r2SCAN+rVV10 gives a (1 1 0)-oriented surface of RhBi4 in No. 70 an E_vac − EF of 3.82 eV.